DFT results

crystal & space group & system & functional & remark & result \\
\hline
SeTe3Zr4 & #6 & - & DFT-HSE06 & - & transverse speed of sound in a polycrystal 2.698 km/s; elastic Debye temperature 313.1 K \\
AuHfNb & #129 & - & DFT (LDA) & - & computed band gap 0.00 eV \\
beta-Cr2N & - & point defect Mn_Cr, 1 in 18 & r2SCAN+rVV10 & doubtful: the cells may be in different spin or electronic states, so their differences needn't come from the stated change & density of states within about 0.4 eV of the Fermi level 0.583 states/eV per atom; net spin moment of the cell 11.48 μB \\
GeSn & #8 & point defect V_Ge× (next to 2 Ge and 2 Sn), 36-atom cell & DFT-r2SCAN & - & density of states within about 0.4 eV of the Fermi level 0.218 states/eV per atom \\
Cu2MnS4Zr & #42 & point defect V_Cu×, 32-atom cell & DFT-PBEsol & - & mean outward shift of the defect site's first shell of neighbours -0.020 Å; largest shift of a host atom 0.106 Å \\
Au2RhY & #119 & (100) surface plane, 12.5 Å film & TM & - & density of states within about 0.2 eV of the Fermi level 0.434 states/eV per atom \\
Sr2Pd & I4/mmm & Pt substituting for Pd, 1 in 9 & DFT-PBEsol & - & density of states within about 0.4 eV of the Fermi level 0.632 states/eV per atom \\
Tl2ZrBr6 & R-3 & Pb substituting for Tl, 1 in 8 & PET-OMat-S (machine-learned potential) & doubtful: it includes the strain energy of another functional's geometry & substitution energy 0.36 eV \\